First-principles data

MgO [Fm-3m], Ga on Mg's site, charge 0, spin 1/2, about Oh symmetry, nucleus: O with 5 Mg at 2.06 to 2.11 Å and 1 Ga at 2.19 Å, 2.19 Å from the atom with the most spin, mean of 6 alike; HSE06 hybrid DFT (remark: this charge is never the stable one); net p spin on the atom (in its PAW sphere) 0.050 electrons
RuAl(110), terrace coverage 6.0 Cl/nm², etch step *RuCl3 + *Cl → RuCl4(g) (the Ru is an adatom, and takes Cl from the terrace), cell area 1.00 nm²; RPBE//r²SCAN+rVV10 (remark: not checked against measurements; its electronic state is in doubt; r2SCAN+rVV10's magnetism here may be an artefact); reaction energy (to the adsorbed products, before desorption) 0.36 eV
TiI₄(ads) → TiI₃(ads) + I(ads) on Al-terminated Al₃Ti(110), CH₃CH(CH₂)CH₃-precovered at 3.6 nm⁻², A = 1.4 nm²; rev-vdW-DF2 (remark: this method missed its lab check on clean surfaces' barriers; it binds differently on the clean surface); energy of the transition state less that on the clean surface, both relative to the gas 2.54 eV
pseudomorphic Si₀.₅Ge₀.₅/Si(001), Ge atom (bonded to 4 Si at 2.39 to 2.40 Å; 3.9 Å from the defect's centre; 0.7 Å into the Si0.5Ge0.5 from the interface) at a Si vacancy (charge 0; 3.5 Å into the Si0.5Ge0.5 from the interface) in a stack; HSE06 ΔSCF (remark: atoms' shifts narrowly missed their lab check; one small model of the interface); core-level Ge 2p binding-energy shift (relative to the mean line inside the Si0.5Ge0.5 without the defect) -0.09 eV
Sr-site co-substituted SrZrO₃ perovskite (1 Bi + 1 Na, 8-f.u. cell), lowest-energy configuration found, zero stress, space group P1, pseudocubic axes with a ≤ b ≤ c; PBEsol on r²SCAN+rVV10 geometries (remark: not checked against measurements; functionals give different space groups); mean Born effective charge of O along a -2.85 e; mean Born effective charge of O along b -2.80 e; mean Born effective charge of O along c -2.79 e
surface-fluorinated monoclinic ZrO₂(1̄11) (F coverage: 18.0 atoms/nm²), ligand transfer F* + NbCl5 → Cl* + NbFCl4, which hands Cl to a top Zr atom (originally bonded to 5 F and 3 O), cell area 1.33 nm²; ωB97M-V//r²SCAN+rVV10 (remark: r2SCAN+rVV10 missed its lab check on barriers; a higher saddle may lie on the way; the starting site has a lower form; the surface is metastable, as it has a lower form); activation barrier (from the adsorbed state) 0.46 eV; transition-state energy (relative to the separated reactants) -0.42 eV; reverse barrier (from the adsorbed products) 0.04 eV
H interstitial in an amorphous In-Ga mixed oxide (In:Ga = 1:2 by moles of metal), 180-atom cell, configuration 1; DD-PBE0 + transition-state theory with r²SCAN prefactors (remark: a learned potential made the glass; the activation energy is too high, to judge by measurements); log10 of the defect's diffusivity in cm²/s (at 100 °C, Fermi level at the conduction band minimum, with trapping at charge -1) -22.4; log10 of the defect's diffusivity in cm²/s (at 200 °C, Fermi level at the conduction band minimum, with trapping at charge -1) -18.0; log10 of the defect's diffusivity in cm²/s (at 300 °C, Fermi level at the conduction band minimum, with trapping at charge -1) -15.0; log10 of the defect's diffusivity in cm²/s (at 400 °C, Fermi level at the conduction band minimum, with trapping at charge -1) -13.0
amorphous ternary oxide containing indium and zinc in a mole ratio of 1 to 1, O atom (bonded to 3 In and 1 Zn at 1.97 to 2.22 Å), quenched sample no. 7, free of defects; r²SCAN with semicore states (remark: such values missed their lab check; a learned potential made the glass); quadrupole coupling C_Q of ¹⁷O -2.49 MHz
amorphous ternary oxide containing gallium and zinc in a mole ratio of 1 to 5, O atom (bonded to 4 Zn; 2.38 Å from the defect) at an O vacancy (charge +2; the missing O was bonded to 1 Ga and 3 Zn; nearest metals Zn at 1.8 Å, Zn at 2.1 Å, Zn at 2.3 Å, Ga at 2.5 Å and Zn at 3.2 Å); r2SCAN meta-GGA (remark: such values missed their lab check; a learned potential made the glass); quadrupole coupling C_Q of ¹⁷O -1.56 MHz; field-gradient asymmetry η 0.70
Ru [P6₃/mmc, hexagonal], pair of substitutional Ti and P atoms on the Ru sublattice, separated by 2.78 Å, their lattice sites by 2.65 Å, 2 host atoms adjacent to both, 96-site supercell; RPBE on rescaled r²SCAN geometries (remark: the same calculation in r2SCAN missed its lab check on indium's pairs in Cu and Ag; the interaction reaches far, so further shells and periodic images may matter); binding energy (positive if they attract) 0.198 eV
V_O in a-In-Y-O (In:Y = 5:1), averaged across sites; DD-PBE0 (remark: a learned potential made the glass; not checked against measurements; only 6 of 12 sites gave a value; in r2SCAN it would probably ionise first at most sites; a larger cell would probably lower r2SCAN's barrier at most sites); lowest single-hop barrier (charge 0, the vacancy moves) 1.28 eV
Al(N(CH₃)₂)Br₂ adsorbed on Al-terminated D0₂₃-ZrAl₃(110); rev-vdW-DF2; C-N bond length within the adsorbate 1.48 Å
m-HfO₂, vacancy–Ba complex (Vac_O–Ba_Hf), on O bonded to 3 Hf at 2.08 Å on average, magnetization 1 μB per cell at charge -1 and 0 μB per cell at charge -2; HISS (remark: such values missed their lab check); relaxation energy (charge -1, from the geometry of charge -2) 1.03 eV; Huang Rhys factor (charge -1, from the geometry of charge -2) 32; effective phonon energy (charge -1, along the -1/-2 configuration coordinate) 26 meV; relaxation energy (charge -2, from the geometry of charge -1) 0.95 eV; Huang Rhys factor (charge -2, from the geometry of charge -1) 30; effective phonon energy (charge -2, along the -1/-2 configuration coordinate) 25 meV
adsorbed SiH₃CH₃ on the Si-terminated CoSi₂(111) slab with a preadsorbed acac coverage of 3.4 nm⁻², 1.49 nm² cell, acac: acetylacetonate; rev-vdW-DF2 (remark: the surface itself rearranges; the layer has a lower arrangement that the search missed); C-H bond length within the adsorbate 1.10 Å; C-Si bond length within the adsorbate 1.88 Å; longest Si-H bond length within the adsorbate 1.50 Å
β-Si₃N₄(0001) with NH₂ and NH coverages of 6.0 and 6.0 nm⁻², band of the rock of NH2 bonded to Si (one mode per cell) at the reacting site after the step N-H* + N-HfCl3* → (N)2HfCl2* + HCl (earlier: HfCl4 binds at N-H and loses Cl as HCl), simulation cell of 1.5 nm²; rev-vdW-DF2 (remark: such values missed their lab check in r2SCAN+rVV10; the product may have lower forms); harmonic wavenumber 822 cm-1
alpha-GaN, F–Ca complex (Fᵢ–Ca_Ga), charge -1, spin 1/2, about C1 symmetry, nucleus: Ga with 4 N at 1.93 to 1.97 Å, 1.97 Å from the atom with the most spin; r²SCAN on HSE06 geometries; quadrupole coupling eQVzz/h of ⁶⁹Ga 19.0 MHz; net spin on the atom (in its Voronoi cell) -0.008 electrons
amorphous 1:1:2 indium-gallium-zinc oxide, Zn atom (bonded to 4 O; 2.59 Å from the defect) at interstitial H (charge -1; as a hydroxyl; nearest metals Zn at 2.5 Å, Zn at 2.6 Å, Ga at 2.7 Å, In at 2.9 Å and Zn at 3.0 Å); HSE06 on r²SCAN geometries (remark: such values missed their lab check; a learned potential made the glass; metals trap two of the electrons, and in HSE06 such forms are almost never as stable as charge +1; includes a lasting rearrangement of the glass); quadrupole coupling C_Q of ⁶⁷Zn 11.9 MHz
hexagonal La₂O₃, substitutional Co impurity at the La site (Co_La), charge 0, spin 2, about Cs symmetry, nucleus: O with 1 Co at 1.83 Å and 3 La at 2.54 to 2.61 Å, 1.83 Å from the atom with the most spin, mean of 2 alike; HSE06 hybrid DFT; principal ¹⁷O hyperfine value (smallest in size) -10.2 MHz; principal ¹⁷O hyperfine value (middle in size) -11.6 MHz; principal ¹⁷O hyperfine value (largest in size) -16.9 MHz; core-polarization part of the isotropic ¹⁷O hyperfine coupling 9.24 MHz
the reaction NbCp(CO)4(g) + 4 SiH3Cl(g) → NbSi2(s) + 2 SiH2Cl2(g) + 5/3 CH3CCH(g) + 4 CO(g) + 19/6 H2(g); optB88-vdW//rev-vdW-DF2 (remark: this method missed its lab check, putting depositions too far uphill); electronic reaction energy 4.25 eV; reaction free energy with each gas at 1 bar (200 °C) 0.15 eV; reaction free energy with each gas at 1 bar (300 °C) -0.64 eV; reaction free energy with each gas at 1 bar (400 °C) -1.43 eV
CH₃NC(CH₃)O* + O* → CH₃C(O)NCH₂* + OH* step on the (0001) surface of Co; optB88-vdW//rev-vdW-DF2 (remark: not checked against measurements); reaction energy (each species adsorbed separately) 0.38 eV
second transition state in the aqueous cleavage of the Si-H bond of Si(CH3)3-H (a cluster model of hydrogen-rich SiC or SiCO) by F⁻, 3 further explicit waters, etchant at 1 mol/L, associative path; at this point: Si-H breaks; ωB97M-V/SMD//B3LYP-D4; Si-H Wiberg bond order (bond to the leaving group) 0.14; intrinsic atomic orbital charge on the central Si 1.57 e; intrinsic atomic orbital charge on the leaving H -0.51 e
4H-SiC [P6₃mc, hexagonal], defect pair of a substitutional vanadium impurity at the Si site and a Si-on-C antisite, 4H polytype, charge +2, spin 1/2, on the hexagonal site of C and the hexagonal site of Si, about Cs symmetry, nucleus: Si with 4 C at 1.82 to 1.95 Å and 1 V at 2.42 Å, 2.42 Å from the atom with the most spin, mean of 2 alike; HSE06 hybrid DFT (remark: the isotropic part lacks core polarization); principal ²⁹Si hyperfine value (smallest in size) 1.33 MHz; principal ²⁹Si hyperfine value (middle in size) 3.98 MHz; principal ²⁹Si hyperfine value (largest in size) 5.88 MHz
the reaction Al(N(CH3)2)3* → Al(N(CH3)2)2* + N(CH3)2* on Al/Sc-terminated Al3Sc(111) precovered with 3.4 N(CH3)2 per nm², 2.03 nm² cell; harmonic transition-state theory on rev-vdW-DF2 (remark: this method missed its lab check on clean surfaces' barriers; the layer rearranges into a higher form than its reference, and a lower one may exist; any barrier to entering the layer is left out; may be too fast, as any rise to the separated fragments isn't counted); log10 of the reaction probability per collision from the gas (300 °C, if the layer doesn't block it) -7.6
Q³ α-cristobalite SiO₂(101) surface (4.9 SiOH nm⁻²), loss peak (mostly the O-H stretch of weakly hydrogen-bonded OH bonded to Si; the lower in wavenumber of 2 such) in the infrared difference spectrum (after less before, reacting groups only, field normal to the surface, 20 cm-1 line width) of the step O-H* + Ru(EtCp)(dmpd) → O-Ru(dmpd)* + EtCpH (dmpd = 2,4-dimethylpentadienyl), simulation cell of 1.6 nm²; r²SCAN+rVV10 (remark: such values missed their lab check in r2SCAN+rVV10; the product may have lower forms); harmonic wavenumber 3697 cm-1
amorphous In-Ga-Zn oxide (In:Ga:Zn = 2:3:1), O atom (of a hydroxyl; neighbours Ga at 2.10 Å (which has 6 O), In at 2.29 Å (6 O), Zn at 2.32 Å (5 O); H at 0.989 Å; 0.99 Å from the defect) at interstitial H (charge +1; as a hydroxyl; nearest metals Ga at 2.5 Å, Zn at 2.6 Å, Zn at 2.8 Å, In at 2.9 Å and In at 2.9 Å); r2SCAN meta-GGA (remark: not checked against measurements; a learned potential made the glass; without the cell's charged background, about 0.2 eV higher per unit of positive charge; with the core hole its sign may differ); initial-state O 1s binding-energy shift (relative to its element's mean in the defect-free film) 0.50 eV; initial-state O 1s binding-energy shift (relative to the same atom without the defect) 1.23 eV
the reaction Al(N(CH3)2)2* + NiCl2* → Al(N(CH3)2)2Cl* + NiCl* on Al-terminated NiAl(100); RPBE//rev-vdW-DF2 (remark: the saddle is only one stage's, and another may be higher; DFT didn't follow the whole path); activation barrier from the separately adsorbed reactants 0.60 eV
amorphous In-Ga-Zn oxide (In:Ga:Zn = 1:1:4), Ga atom (bonded to 4 O; 3.04 Å from the defect) at an O vacancy holding one H (charge +1; as H on metal; the missing O was bonded to 2 In and 2 Zn; nearest metals In at 1.9 Å, Zn at 2.0 Å, Zn at 2.2 Å, In at 3.0 Å and Ga at 3.0 Å); r2SCAN meta-GGA (remark: such values missed their lab check; a learned potential made the glass); quadrupole coupling C_Q of ⁷¹Ga 16.3 MHz; field-gradient asymmetry η 0.37
interstitial H near the interface of Al2O3 on As-terminated GaAs(001), 3.5 Å into the amorphous Al2O3 from interface 2, the lower As-terminated (001) face of GaAs against Al2O3, bonded to 1 O at charge +1, bonded to 1 Al at charge -1, Fermi level at the VBM of GaAs, against H2 molecules; r2SCAN meta-GGA (remark: one site in one model; not checked against measurements); formation energy (charge +1) 1.05 eV; formation energy (charge -1) -0.05 eV
rearranged form of amorphous Al2O3 with F, one impact of a neutral 25 eV H atom, incident along the normal, aimed at a point 0.1 Å from the highest Al atom, on a line that passes 0.84 Å from F 1.3 Å above the top and 0.10 Å from Al at the top, slab at 0 K, depths below the host's highest atom, negative above it; r²SCAN molecular dynamics (remark: one trajectory, not a mean; a learned potential made the glass); gain in potential energy (at 5.6 fs) 21.27 eV; gain in potential energy (at 6.6 fs) 5.92 eV; gain in potential energy (at 8.6 fs) 0.33 eV; gain in potential energy (at 10.5 fs) 0.65 eV; gain in potential energy (at 11.5 fs) 0.86 eV; gain in potential energy (at 13.4 fs) 1.24 eV
bare Mo(110) surface, N atom (in C2H6NSi; bonded to 2 C and Si) of reacted SiH3(NMe2) (split into C2H6NSi (on Mo) and 3 × H (on Mo)), adsorbed at an areal density of 0.89/nm²; r²SCAN ΔSCF on r²SCAN+rVV10 geometries (remark: not checked against measurements; other products may be lower); core-level N 1s binding-energy shift (relative to N bonded to 2 C and Si in gaseous SiH3(NMe2), after adding the adsorbate-free surface's work function) -1.37 eV; initial-state part of the N 1s shift (relative to N bonded to 2 C and Si in gaseous SiH3(NMe2), after adding the adsorbate-free surface's work function) 1.16 eV; final-state (screening) part of the N 1s shift (relative to N bonded to 2 C and Si in gaseous SiH3(NMe2), after adding the adsorbate-free surface's work function) -2.53 eV
TiSi [Pnma], interstitial I, another low site, I takes a site of Si and pushes that atom out, I next to 7 Ti and 3 Si, host Si displaced off the lattice sites, 0.24 Å from the nearest ideal Si site; r²SCAN+rVV10 on rescaled r²SCAN geometries (remark: not checked against measurements; the lowest interstitial has a host atom off its site, which may take a high barrier to reach; the small cell strains the interstitial, raising its energy); relative energy (above r2SCAN's most stable site, which has I next to 7 Ti and 4 Si, host Si displaced off the lattice sites; without zero-point energy) 0.11 eV
C1 Zr1 [Fm3̄m, cubic], F bound to the C vacancy, nearest neighbors of F: 6 Zr; r2SCAN meta-GGA (remark: rough, from a coarse k-mesh); relaxation volume 2.1 Å³